DFT results

F2ISnTl in P2_1/m, No. 11 was studied in r2SCAN+rVV10, where its electron effective mass equals 0.59 m_e.